Computed values

At the LAK on r²SCAN geometries level, a Zn atom (bonded to 4 O at 1.94 to 2.07 Å) in low-density a-InGaZnO4 (ρ = 5.53 g/cm³) (melt-quench model no. 6, without defects) (remark: such values missed their lab check; a learned potential made the glass) shows a C_Q (e²qQ/h) of ⁶⁷Zn of -22.3 MHz.